Pd6In5Ga (Cmmm) / r2SCAN / elastic constant (C44) 49.0 GPa / elastic constant (C55) 49.9 GPa / elastic constant (C66) 23.7 GPa
AgAlZn₄ (C2/c, no. 15) / r2SCAN / elastic constant (C46) 2.3 GPa
CuFe₃Sb₁₂ (R-3, no. 148) / r2SCAN / elastic constant (C15) -1.5 GPa
Bi₄CaScY₂ (P2/m, no. 10) / r2SCAN+rVV10 / elastic constant (C11) 84.8 GPa / elastic constant (C12) 32.7 GPa / elastic constant (C13) 44.3 GPa / elastic constant (C22) 84.1 GPa / elastic constant (C23) 45.8 GPa / elastic constant (C33) 72.9 GPa
Au₆Ca₂Sr (Immm, no. 71) / r2SCAN (remark: elastically unstable) / elastic constant (C44) 23.9 GPa / elastic constant (C55) -4.7 GPa / elastic constant (C66) 23.2 GPa
CaY2Se4 (Imma) / r2SCAN+rVV10 / elastic constant (C11) 99.3 GPa / elastic constant (C12) 32.0 GPa / elastic constant (C13) 18.6 GPa / elastic constant (C22) 78.8 GPa / elastic constant (C23) 18.9 GPa / elastic constant (C33) 120 GPa
CaGeO3 (C2/c) / r2SCAN / elastic constant (C11) 167 GPa / elastic constant (C12) 77.3 GPa / elastic constant (C13) 63.7 GPa / elastic constant (C22) 108 GPa / elastic constant (C23) 62.0 GPa / elastic constant (C33) 198 GPa
Ca₄Cu₂N₄Sr (P4/ncc, no. 130) / r2SCAN / elastic constant (C11) 114 GPa / elastic constant (C12) 49.4 GPa / elastic constant (C13) 42.0 GPa / elastic constant (C33) 160 GPa / elastic constant (C44) 28.5 GPa / elastic constant (C66) 41.9 GPa
O₇ScSi₂Y (C2, no. 5) / r2SCAN / elastic constant (C46) 25.5 GPa
As₂PtS₃Y₆ (C2/m, no. 12) / r2SCAN / elastic constant (C11) 167 GPa / elastic constant (C12) 36.9 GPa / elastic constant (C13) 39.1 GPa / elastic constant (C22) 151 GPa / elastic constant (C23) 70.5 GPa / elastic constant (C33) 146 GPa
NiPt₂Sn (P4/mmm, no. 123) / r2SCAN / elastic constant (C11) 297 GPa / elastic constant (C12) 160 GPa / elastic constant (C13) 159 GPa / elastic constant (C33) 305 GPa / elastic constant (C44) 75.4 GPa / elastic constant (C66) 111 GPa
lanthanum orthovanadate (LaVO₄) (P2₁/c, no. 14) / r2SCAN / elastic constant (C46) -11.3 GPa
CaZn6Ga2 (P4/mmm) / r2SCAN / elastic constant (C11) 144 GPa / elastic constant (C12) 13.2 GPa / elastic constant (C13) 60.1 GPa / elastic constant (C33) 112 GPa / elastic constant (C44) 42.6 GPa / elastic constant (C66) 24.8 GPa
HgMgS₂ (P3m1, no. 156) / r2SCAN / elastic constant (C11) 82.8 GPa / elastic constant (C12) 50.1 GPa / elastic constant (C13) 42.0 GPa / elastic constant (C33) 94.0 GPa / elastic constant (C44) 14.6 GPa / elastic constant (C14) 0.0 GPa
Ba₂O₆PtY (Fm-3m, no. 225) / r2SCAN / elastic constant (C11) 291 GPa / elastic constant (C12) 77.1 GPa / elastic constant (C44) 62.3 GPa
La3As2P (Immm) / r2SCAN+rVV10 / elastic constant (C11) 131 GPa / elastic constant (C12) 25.9 GPa / elastic constant (C13) 63.7 GPa / elastic constant (C22) 170 GPa / elastic constant (C23) 25.9 GPa / elastic constant (C33) 132 GPa
C14H8Se2 (P21/c) / r2SCAN+rVV10 / elastic constant (C11) 33.8 GPa / elastic constant (C12) 6.1 GPa / elastic constant (C13) 6.2 GPa / elastic constant (C22) 14.8 GPa / elastic constant (C23) 10.3 GPa / elastic constant (C33) 12.5 GPa
C₂₃H₁₈Ag₂N₁₂ (P1, no. 1) / r2SCAN+rVV10 / elastic constant (C24) -3.1 GPa / elastic constant (C25) 2.5 GPa / elastic constant (C26) -2.8 GPa / elastic constant (C34) 0.9 GPa / elastic constant (C35) -2.0 GPa / elastic constant (C36) -0.2 GPa
Hf₄N₅Ti (R-3m, no. 166) / r2SCAN / elastic constant (C11) 493 GPa / elastic constant (C12) 148 GPa / elastic constant (C13) 191 GPa / elastic constant (C33) 458 GPa / elastic constant (C44) 203 GPa / elastic constant (C14) 43.0 GPa
MnMoSb (F-43m, no. 216) / r2SCAN / elastic constant (C11) 296 GPa / elastic constant (C12) 82.8 GPa / elastic constant (C44) 42.4 GPa
F₆FeSn₂ (P-1, no. 2) / r2SCAN+U+rVV10 / elastic constant (C44) 26.2 GPa / elastic constant (C55) 11.7 GPa / elastic constant (C66) 11.5 GPa / elastic constant (C14) 1.6 GPa / elastic constant (C15) 0.2 GPa / elastic constant (C16) -0.6 GPa
Ba2ErCl7 (P21/c) / r2SCAN+rVV10 / elastic constant (C11) 47.9 GPa / elastic constant (C12) 26.2 GPa / elastic constant (C13) 24.4 GPa / elastic constant (C22) 64.2 GPa / elastic constant (C23) 33.7 GPa / elastic constant (C33) 61.3 GPa
vanadia (V₂O₅) (Pbam, no. 55) / r2SCAN / elastic constant (C44) 40.7 GPa / elastic constant (C55) 8.7 GPa / elastic constant (C66) 42.7 GPa
In₃Mg₃Sn₂ (Pmmm, no. 47) / r2SCAN / elastic constant (C11) 55.8 GPa / elastic constant (C12) 47.9 GPa / elastic constant (C13) 34.7 GPa / elastic constant (C22) 58.1 GPa / elastic constant (C23) 39.8 GPa / elastic constant (C33) 66.0 GPa
HfTi₂ (P6/mmm, no. 191) / r2SCAN / elastic constant (C11) 176 GPa / elastic constant (C12) 60.9 GPa / elastic constant (C13) 57.5 GPa / elastic constant (C33) 247 GPa / elastic constant (C44) 63.5 GPa
GaMn₂Ni₉ (P4/mmm, no. 123) / r2SCAN / elastic constant (C11) 266 GPa / elastic constant (C12) 151 GPa / elastic constant (C13) 158 GPa / elastic constant (C33) 261 GPa / elastic constant (C44) 139 GPa / elastic constant (C66) 138 GPa
RhZn₁₃ (C2/m, no. 12) / r2SCAN / elastic constant (C44) 51.8 GPa / elastic constant (C55) 44.9 GPa / elastic constant (C66) 67.2 GPa / elastic constant (C15) -0.2 GPa / elastic constant (C25) -2.2 GPa / elastic constant (C35) 16.0 GPa
BiIrMg₂ (P4/mmm, no. 123) / r2SCAN / elastic constant (C11) 163 GPa / elastic constant (C12) 45.6 GPa / elastic constant (C13) 46.4 GPa / elastic constant (C33) 59.1 GPa / elastic constant (C44) 2.5 GPa / elastic constant (C66) 37.7 GPa
BBaF₆In (P1, no. 1) / r2SCAN / elastic constant (C45) -0.7 GPa / elastic constant (C46) -1.5 GPa / elastic constant (C56) 2.6 GPa
Ba₃In₂O₁₆P₄ (P2₁/c, no. 14) / r2SCAN / elastic constant (C46) -0.6 GPa
GaMg₆Zn₂ (Immm, no. 71) / r2SCAN / elastic constant (C44) 13.0 GPa / elastic constant (C55) 20.0 GPa / elastic constant (C66) 28.4 GPa
B₆Ni₂₁Tm₂ (Fm-3m, no. 225) / r2SCAN / elastic constant (C11) 330 GPa / elastic constant (C12) 168 GPa / elastic constant (C44) 91.4 GPa